{"compound": "amorphous In-Ga oxide (In:Ga = 3:1)", "system": "O atom (bonded to 4 In; 3.53 Å from the defect) at interstitial H (charge -1; as a hydroxyl; nearest metals Ga at 2.5 Å, Ga at 2.5 Å, In at 2.5 Å, In at 2.6 Å and In at 2.7 Å)", "method": "LAK on r²SCAN geometries", "remark": "such values missed their lab check; a learned potential made the glass; metals trap two of the electrons, and in HSE06 such forms are almost never as stable as charge +1", "NQCC C_Q for ¹⁷O [MHz]": 2.93}
{"compound": "amorphous phase of In-Ga-Zn-O with 3:1:2 cation stoichiometry", "system": "O atom (bonded to 2 In, 1 Ga and 1 Zn; 2.67 Å from the defect) at an O vacancy holding two H (charge 0; as two H on metals; the missing O was bonded to 2 In and 1 Ga; nearest metals In at 1.8 Å, Ga at 2.1 Å, In at 2.4 Å, Ga at 3.1 Å and Zn at 3.4 Å)", "method": "HSE06 on r²SCAN geometries", "remark": "such values missed their lab check; a learned potential made the glass; includes a lasting rearrangement of the glass", "NQCC C_Q for ¹⁷O [MHz]": -2.28}
{"compound": "amorphous InGaZnO4 (cooled at 270 K/ps)", "system": "O atom (bonded to 2 Ga and 1 Zn; 3.64 Å from the defect) at an O vacancy (charge +2; the missing O was bonded to 1 In and 2 Ga; nearest metals Ga at 2.1 Å, In at 2.2 Å, Ga at 2.4 Å, Zn at 3.0 Å and Ga at 3.0 Å)", "method": "LAK on r²SCAN geometries", "remark": "such values missed their lab check; a learned potential made the glass; includes a lasting rearrangement of the glass", "NQCC C_Q for ¹⁷O [MHz]": 4.69}
{"compound": "amorphous phase of In-Ga-Zn-O with 2:2:1 cation stoichiometry", "system": "O atom (bonded to 2 In, 1 Ga and 1 Zn; 3.43 Å from the defect) at interstitial H (charge +1; as a hydroxyl; nearest metals Zn at 2.4 Å, In at 2.6 Å, In at 2.7 Å, Zn at 2.8 Å and Ga at 2.9 Å)", "method": "HSE06 on r²SCAN geometries", "remark": "such values missed their lab check; a learned potential made the glass", "NQCC C_Q for ¹⁷O [MHz]": -3.59}
{"compound": "amorphous gallium zinc oxide with an atomic Ga:Zn ratio of 1:2", "system": "O atom (bonded to 1 Ga and 3 Zn; 3.72 Å from the defect) at interstitial H (charge +1; as a hydroxyl; nearest metals Zn at 2.5 Å, Zn at 2.5 Å, Zn at 2.7 Å, Zn at 2.9 Å and Zn at 3.2 Å)", "method": "r2SCAN", "remark": "such values missed their lab check; a learned potential made the glass; includes a lasting rearrangement of the glass", "NQCC C_Q for ¹⁷O [MHz]": 3.19, "quadrupolar asymmetry": 0.57}
{"compound": "amorphous Ga2O3", "system": "O atom (bonded to 3 Ga; 3.33 Å from the defect) at an O vacancy (charge +2; the missing O was bonded to 3 Ga; nearest metals Ga at 2.1 Å, Ga at 2.4 Å, Ga at 3.0 Å, Ga at 3.2 Å and Ga at 3.5 Å)", "method": "LAK on r²SCAN geometries", "remark": "such values missed their lab check; a learned potential made the glass; the structure isn't a minimum in HSE06; includes a lasting rearrangement of the glass", "NQCC C_Q for ¹⁷O [MHz]": 4.37}
{"compound": "amorphous indium gallium oxide with an atomic In:Ga ratio of 1:2", "system": "O atom (bonded to 2 In and 1 Ga at 1.89 to 2.10 Å), non-defective cell, melt-quench realization 2", "method": "HSE06 on r²SCAN geometries", "remark": "such values missed their lab check; a learned potential made the glass", "NQCC C_Q for ¹⁷O [MHz]": 5.30}
{"compound": "amorphous gallium zinc oxide with an atomic Ga:Zn ratio of 5:1", "system": "O atom (bonded to 3 Ga at 1.83 to 1.93 Å), non-defective cell, melt-quench realization 1", "method": "HSE06 on r²SCAN geometries", "remark": "such values missed their lab check; a learned potential made the glass", "NQCC C_Q for ¹⁷O [MHz]": 7.09}